Simulation summary

Task: estimate the r²SCAN result for In substituting for Al in Hf3AlN [Cmcm] (1 in 6).
Answer: lattice constant a 3.312 Å, lattice constant b 11.40 Å, lattice constant c 8.896 Å, mean distance from the doped site to its 8 nearest neighbours 2.927 Å and change in volume per atom 1.040 %

Task: estimate the r²SCAN result for BaMoO3 [No. 194].
Answer: lattice constant a 5.850 Å and lattice constant c 9.310 Å

Q: What does r²SCAN give for Sn at the B position in wurtzite boron monophosphide (4.17% Sn substitution)?
A: The lattice constant a is 3.237 Å, the lattice constant c is 5.344 Å, the mean distance from the doped site to its 4 nearest neighbours is 2.356 Å and the change in volume per atom is 3.871 %.

Q: What does r²SCAN give for Cd5STe4 [No. 8]?
A: The lattice constant a is 15.06 Å, the lattice constant b is 4.547 Å and the lattice constant c is 11.12 Å.

Q: What does r²SCAN give for Sr9In3O2 [No. 147]?
A: The lattice constant a is 7.484 Å and the lattice constant c is 9.162 Å.

Task: estimate the GGA-PBEsol result for Ni at the Pt position in Pt2Pd [No. 139] (sublattice concentration 1/18).
Answer: lattice constant a 2.752 Å, lattice constant c 11.65 Å, mean distance from the doped site to its 12 nearest neighbours 2.719 Å and change in volume per atom -0.921 %

Q: What does r²SCAN give for Ag9Cu [No. 47]?
A: The lattice constant a is 2.855 Å, the lattice constant b is 4.021 Å and the lattice constant c is 14.58 Å.

Q: What does GGA-PBEsol give for Se at the I position (3-fold site) in europium diiodide [No. 61] (sublattice concentration 1/16)?
A: The lattice constant a is 7.656 Å, the lattice constant b is 14.64 Å, the lattice constant c is 8.024 Å, the mean distance from the doped site to its 3 nearest neighbours is 2.850 Å and the change in volume per atom is -2.108 %.

Task: estimate the r²SCAN result for La3Pd4Ge4 [C2/m].
Answer: lattice constant a 6.111 Å, lattice constant b 25.16 Å and lattice constant c 4.258 Å

Task: estimate the r²SCAN result for Zr at the Sc position in ScIrGa2 [No. 11] (sublattice concentration 1/8).
Answer: lattice constant a 4.216 Å, lattice constant b 6.547 Å, lattice constant c 5.265 Å, mean distance from the doped site to its 13 nearest neighbours 3.041 Å and change in volume per atom -0.192 %

Task: estimate the r²SCAN result for Ti2Nb3N5 [No. 139].
Answer: lattice constant a 3.068 Å, lattice constant c 21.82 Å, density 7.190 g/cm³, mean distance to the nearest neighbour 2.142 Å and shortest distance between two atoms 2.087 Å

Task: estimate the r²SCAN result for Ru at the Fe position in FeSi4P4 [No. 1] (sublattice concentration 1/4).
Answer: lattice constant a 4.890 Å, lattice constant b 5.569 Å, lattice constant c 6.087 Å, mean distance from the doped site to its 6 nearest neighbours 2.374 Å and change in volume per atom 1.520 %

Task: estimate the r²SCAN result for Pt substituting for Pd (12-fold site) in Pd5AgSi [P4/mmm] (1 in 20).
Answer: lattice constant a 3.957 Å, lattice constant c 6.886 Å, mean distance from the doped site to its 12 nearest neighbours 2.828 Å and change in volume per atom 0.062 %

Q: What does GGA-PBEsol give for Y at the La position in LaCO [No. 12] (sublattice concentration 1/8)?
A: The lattice constant a is 6.961 Å, the lattice constant b is 3.933 Å, the lattice constant c is 7.212 Å, the mean distance from the doped site to its 4 nearest neighbours is 2.295 Å and the change in volume per atom is -2.324 %.

Q: What does r²SCAN give for W2V4O11N [Cm]?
A: The lattice constant a is 6.567 Å, the lattice constant b is 6.528 Å and the lattice constant c is 8.864 Å.

Q: What does r²SCAN give for Se at the Sb position in In6P2As3Sb [No. 115] (sublattice concentration 1/4)?
A: The lattice constant a is 4.321 Å, the lattice constant c is 18.36 Å, the mean distance from the doped site to its 4 nearest neighbours is 2.757 Å and the change in volume per atom is -0.053 %.

Q: What does r²SCAN give for Ga at the Sn position (next to 2 Ag and 5 Au) in Au7AgIn6Sn2 [No. 25] (sublattice concentration 1/4)?
A: The lattice constant a is 3.701 Å, the lattice constant b is 8.476 Å, the lattice constant c is 10.71 Å, the mean distance from the doped site to its 7 nearest neighbours is 2.817 Å and the change in volume per atom is -1.503 %.

Task: estimate the r²SCAN result for Sb at the P position in IrPTe [No. 14] (sublattice concentration 1/8).
Answer: lattice constant a 6.360 Å, lattice constant b 6.117 Å, lattice constant c 6.309 Å, mean distance from the doped site to its 4 nearest neighbours 2.584 Å and change in volume per atom 2.656 %

Q: What does GGA-PBEsol give for a (100) surface slab of HfPtPd2 (~10 Å thick ({110} of the parent tetragonal lattice))?
A: The lattice constant a is 3.954 Å, the lattice constant b is 8.038 Å, the mean distance to the nearest neighbour is 2.722 Å and the height between the outermost atoms is 7.857 Å.

Task: estimate the r2SCAN+D3(BJ) result for TaW3S4Se4 [No. 8].
Answer: lattice constant a 25.32 Å, lattice constant b 3.276 Å, lattice constant c 5.667 Å and β of the conventional cell 95.18 °

Task: estimate the r²SCAN result for TiAu8 [No. 139].
Answer: lattice constant a 8.941 Å and lattice constant c 3.917 Å

Q: What does r²SCAN give for Se substituting for P in In2PSb [P3m1] (1 in 9)?
A: The lattice constant a is 4.436 Å, the lattice constant c is 7.229 Å, the mean distance from the doped site to its 4 nearest neighbours is 2.805 Å and the change in volume per atom is 1.641 %.

Task: estimate the HSE result for hafnium germanate [No. 125].
Answer: lattice constant a 5.101 Å, lattice constant c 4.686 Å, density 8.583 g/cm³, mean distance to the nearest neighbour 1.848 Å and shortest distance between two atoms 1.779 Å

Task: estimate the r²SCAN result for Zn3SSe2 [No. 156].
Answer: lattice constant a 3.936 Å and lattice constant c 19.39 Å